First-principles data

In₂BiTe in R3̄m / r²SCAN+D4 / N(E) within ~0.2 eV of E_F 0.343 states/eV per atom / average v_F 10.12 10⁵ m/s
ZnGaAlS₄ in I4̄, -1.2% biaxial strain in the (001) plane / r2SCAN (remark: doubtful) / reciprocal of the direction-averaged inverse hole effective mass 0.553 m_0